Calculated properties

Pt2Pd2Ni5 in C2/m | MACE-MPA-0 (machine-learned potential) | lowest zone-center optical phonon frequency (negative if imaginary): 92.38 1/cm